{"formula": "MgZnSSe", "sg": "Pmm2", "case": "(001) in-plane biaxial strain of +2%", "xc": "DFT-PBEsol", "energy relative to the unstrained cell [meV/atom]": 3.088, "mean in-plane stress, positive in tension [GPa]": 1.184}
{"formula": "Bi2S3", "sg": "R-3c", "case": "ε_[0001] = +0.8%, uniaxial", "xc": "DFT-PBEsol", "energy relative to the unstrained cell [meV/atom]": 0.143, "uniaxial stress, positive in tension [GPa]": 0.214}
{"formula": "ordered Ga0.5Al0.5P", "sg": "P-4m2", "case": "uniaxially strained by +3% along [100], zero transverse strain", "xc": "PBEsol+D3(BJ)", "energy relative to the unstrained cell [meV/atom]": 8.806, "uniaxial stress, positive in tension [GPa]": 4.662}
{"formula": "PtPbBiO6", "sg": "P312", "case": "+2.4% biaxial strain in the (0001) plane", "xc": "SevenNet-0 (machine-learned potential)", "energy relative to the unstrained cell [meV/atom]": 8.704, "mean in-plane stress, positive in tension [GPa]": 3.779}
{"formula": "Sr2SiF8", "sg": "C2/m", "case": "ε_[001] = +1%, uniaxial", "xc": "DFT (r2SCAN)", "energy relative to the unstrained cell [meV/atom]": 0.501, "uniaxial stress, positive in tension [GPa]": 1.128}
{"formula": "HfZrNi4B4", "sg": "Cmmm", "case": "+3.6% shear strain between [001] and [010]", "xc": "PET-MAD-S 1.6 (machine-learned potential)", "energy relative to the unstrained cell [meV/atom]": 6.338, "shear stress [GPa]": 5.604}
{"formula": "MgIn2Se4", "sg": "I-42m", "case": "(110) in-plane biaxial strain of +1.6%", "xc": "DFT-PBEsol", "energy relative to the unstrained cell [meV/atom]": 2.891, "mean in-plane stress, positive in tension [GPa]": 1.019}
{"formula": "SrAg2PbS4", "sg": "I-42m", "case": "-0.75% uniaxial strain along [100]", "xc": "PET-MAD-S 1.6 (machine-learned potential)", "energy relative to the unstrained cell [meV/atom]": 0.372, "uniaxial stress, positive in tension [GPa]": -0.657}
{"formula": "ZnO", "case": "(10-10) in-plane biaxial strain of -2%", "xc": "Tersoff (force field)", "energy relative to the unstrained cell [meV/atom]": 4.912, "mean in-plane stress, positive in tension [GPa]": -2.997}
{"formula": "SrSi2-type BaSi2", "case": "ε_[001] = +1.5%, uniaxial", "xc": "PBEsol+D3", "energy relative to the unstrained cell [meV/atom]": 1.013, "uniaxial stress, positive in tension [GPa]": 0.888}
{"formula": "Ba2Pd2SiGe5", "sg": "Amm2", "case": "[010]–[100] shear strain: +3.6%", "xc": "SevenNet-0 (machine-learned potential)", "energy relative to the unstrained cell [meV/atom]": 1.044, "shear stress [GPa]": 0.406}
{"formula": "HgSc2Se2Te2", "sg": "C2", "case": "(001) in-plane biaxial strain of +3%", "xc": "DFT (r2SCAN)", "energy relative to the unstrained cell [meV/atom]": 7.738, "mean in-plane stress, positive in tension [GPa]": 1.223}
{"formula": "AuGeTe4", "sg": "C2/m", "case": "+2.4% biaxial strain in the (010) plane, other dimensions held", "xc": "MACE-MPA-0 (machine-learned potential)", "energy relative to the unstrained cell [meV/atom]": 4.737, "mean in-plane stress, positive in tension [GPa]": 0.828}
{"formula": "tau-MnAl", "sg": "P4/mmm", "case": "(110) in-plane biaxial strain of -2.4%", "xc": "hybrid DFT (HSE06)", "remark": "doubtful", "energy relative to the unstrained cell [meV/atom]": 11.79, "mean in-plane stress, positive in tension [GPa]": -5.147}
{"formula": "Cd2HgZnSe4", "sg": "Cm", "case": "-1.6% biaxial strain in the (001) plane", "xc": "Stillinger-Weber (force field)", "energy relative to the unstrained cell [meV/atom]": 4.184, "mean in-plane stress, positive in tension [GPa]": -1.594}
{"formula": "ordered Mg0.5Zn0.5Se", "sg": "P3m1", "case": "ε_[0001] = -1%, uniaxial", "xc": "WC", "energy relative to the unstrained cell [meV/atom]": 0.496, "uniaxial stress, positive in tension [GPa]": -0.671}
{"formula": "zinc-blende CdTe", "sg": "F-43m", "case": "-0.8% uniaxial strain along [110]", "xc": "DFT-PBEsol", "energy relative to the unstrained cell [meV/atom]": 0.341, "uniaxial stress, positive in tension [GPa]": -0.320}
{"formula": "CsBrF6", "sg": "R-3m", "case": "(11-20) in-plane biaxial strain of +0.75%", "xc": "SG4", "energy relative to the unstrained cell [meV/atom]": -0.240, "mean in-plane stress, positive in tension [GPa]": 0.094}
{"formula": "wolframite-type ScTaO4", "sg": "P2/c", "case": "ε_[010] = -2%, uniaxial", "xc": "DFT (LDA)", "energy relative to the unstrained cell [meV/atom]": 2.552, "uniaxial stress, positive in tension [GPa]": -3.283}
{"formula": "Na2YBiTe3Se", "sg": "Pm", "case": "(010) in-plane biaxial strain of +1%", "xc": "DFT-PBEsol", "energy relative to the unstrained cell [meV/atom]": 1.156, "mean in-plane stress, positive in tension [GPa]": 0.606}
{"formula": "Mg4CdZnO6", "sg": "P-3m1", "case": "ε_[0001] = -0.8%, uniaxial", "xc": "DFT-PBEsol", "energy relative to the unstrained cell [meV/atom]": 0.606, "uniaxial stress, positive in tension [GPa]": -2.195}
{"formula": "ordered Sc0.5Al0.5N", "sg": "R-3m", "case": "ε_[11-20] = -1.6%, uniaxial", "xc": "WC", "energy relative to the unstrained cell [meV/atom]": 3.335, "uniaxial stress, positive in tension [GPa]": -6.955}
{"formula": "NaAuBaTeSe", "sg": "P2", "case": "-2.4% uniaxial strain along [010]", "xc": "DFT-PBEsol", "energy relative to the unstrained cell [meV/atom]": 1.110, "uniaxial stress, positive in tension [GPa]": -0.465}
{"formula": "K2S", "sg": "Fm-3m", "case": "+1% uniaxial strain along [111]", "xc": "PET-OMAD-S (machine-learned potential)", "energy relative to the unstrained cell [meV/atom]": 0.249, "uniaxial stress, positive in tension [GPa]": 0.242}